Calculated properties

Pb3CdSe2Te2 in #166 by r²SCAN => m_h* (harmonic average over directions) 0.331 m_0